Calculated properties

With r2SCAN meta-GGA, we obtain for LiNaPbSe4Zn in Pc an average Pb-site bond length (4 nearest neighbors) of 2.650 Å.